Simulation summary

formula & case & method & remark & energy change on moving the solute from a substitutional site in bulk TiSi$_2$ to the most stable segregation site [eV] \\
\hline
Ni substituting for Ti at the coincidence interface of C54 TiSi$_2$(001) with Si-terminated 3C-SiC(111) & interfacial area of 0.59 nm² per solute, 3:7 surface-cell matching, rotated 10.7°, strains of 1.6% and 1% applied to SiC, a the shortest and c the longest lattice axis & DFT (PBEsol) & not checked against measurements; an idealized interface, with no sites tried inside the SiC & -1.51 \\
ruthenium substituted for titanium at the coherent interface between C54-phase TiSi$_2$(001) and oxygen-terminated alpha-quartz SiO$_2$(0001) & interfacial area of 0.59 nm² per solute, 1:1 surface-cell matching, rotated 0.1°, strains of -2.9% and -3.4% applied to SiO$_2$, a the shortest and c the longest lattice axis & DFT (r2SCAN) & not checked against measurements; an idealized interface, with no sites tried inside the SiO2 & -0.43 \\